Simulation summary

In2AgAsS4 (space group Pmn2_1) / DFT-PBEsol / electronic density of states near the Fermi level (within about 0.4 eV): 0.255 states/eV per atom
NbZrN (space group P4/nmm) / DFT-PBEsol / average volume per atom: 14.1 A^3/atom
CuSiP2 (space group I-42d), -3.6% axial strain in the [100] direction / SG4 / electronic density of states near the Fermi level (within about 0.2 eV): 0.485 states/eV per atom / strain energy per atom: -1.441 meV/atom / stress along the uniaxial loading direction (positive for tension): 0.153 GPa
Ca4TeSF4 (space group Cmmm), -1.2% axial strain in the [010] direction / DFT-r2SCAN / average volume per atom: 18.1 A^3/atom
PbSi6CGe6 (space group Cm) / PET-OMAD-S (machine-learned potential) (remark: without LO-TO splitting) / highest optical phonon frequency at Γ: 669 cm⁻¹
ZnNa2SiSe4 (space group I-4), under 2 GPa pressure / DFT-PBEsol / lattice parameter a: 6.700 Å / c: 8.309 Å / calculated density: 4.054 g/cm3 / average nearest-neighbor distance ⟨d_NN⟩: 2.441 Å
C6H16Cu2N2O12 (space group P-1), at 1.5 GPa / r2SCAN+D3(BJ) / lowest zone-centre optic mode frequency (negative when imaginary): 69.76 cm⁻¹
GaTaZrC (space group P-6m2) / DFT-PBEsol / formation energy per atom: -0.67 eV atom⁻¹
Pd3AuY2 (space group P4mm) / PET-OMat-S (machine-learned potential) / average volume per atom: 19.9 A^3/atom
Cu4CoNb (space group F-43m) / rMS-RPBEl / electronic density of states near the Fermi level (within about 0.2 eV): 0.402 states/eV per atom
HfRu5Si4 (space group P4/mmm) / MACE-MPA-0 (machine-learned potential) / modulus of rigidity (Hill average): 95.81 GPa / Young's modulus E in the Hill approximation: 254.7 GPa / c11: 488.9 GPa / c12: 141.6 GPa / c13: 164.1 GPa / c33: 342.9 GPa
Ga3Hg4MgCa2 (space group P-4m2) / rMS-RPBEl / electronic density of states near the Fermi level (within about 0.2 eV): 0.374 states/eV per atom